Calculated properties

| Crystal | Case | Method | Bader charge of the reacting N atom at the transition state [e] | Bader charge of the reacting In atom at the transition state [e] |
|---|---|---|---|---|
| otherwise clean InN(11-20) | reaction H* + H* → H2(g) (recombinative desorption) at two bonded surface atoms (In-H and N-H), 1.40 nm² cell | r2SCAN+rVV10 | -1.45 | 1.50 |